Li4CaP2 in No. 166; RPA@r2SCAN (remark: doubtful: it includes the strain energy of another functional's geometry); enthalpy of formation -0.96 eV per atom
ZrWTaS6 in No. 8; r2SCAN+D3(BJ); enthalpy of formation -1.24 eV per atom
Al4InP4As in No. 82; HSE06 (remark: doubtful); electron effective mass m* 0.32 mₑ
Sn2NaAs2 in No. 166, [1-100] axis strained uniaxially by -1.5%; r2SCAN; N(E) within ~0.2 eV of EF 0.268 states/eV per atom; E_strain 1.189 meV per atom; stress along the uniaxial loading direction (positive for tension) -1.097 GPa
CoCuSe2 in No. 115, constrained to the MnCoSe2 lattice; r2SCAN+SOC; N(E) within ~0.2 eV of EF 0.883 states/eV per atom; largest atomic spin magnetic moment 2.188 Bohr magnetons; magnitude of the largest atomic orbital magnetic moment 0.160 Bohr magnetons
Sn4Cd2La3 in No. 12; PET-OMAD-S (machine-learned potential); K0 53 GPa
Au2InSb in No. 11; r2SCAN; volume 22.0 A^3/atom
Hf2GaRbO6 in No. 123, +3% (110) biaxial strain; PBEsol; calculated energy gap 1.45 eV
SnAu2Y in No. 225; PBEsol; calculated energy gap 0.00 eV
Mg5Eu in No. 12; MACE-MPA-0 (machine-learned potential) (remark: doubtful: it relaxed to a cell whose proportions differ from the given one's by over 8%; without LO-TO splitting); highest phonon wavenumber at q = 0 (without LO–TO splitting) 230 cm-1
ZrHfBa2Sb4 in No. 10; PBEsol; enthalpy of formation -0.79 eV per atom
Ti6NiPt in Pm-3; HSE06; enthalpy of formation -0.40 eV per atom